Compound & Symmetry & System & Functional & Harmonic average of the effective mass of holes over crystal directions [m0] \\
\hline
monoclinic C$_{12}$H$_{12}$S$_{4}$ & P2$_{1}$/c & under 6 GPa & TASK & 0.569 \\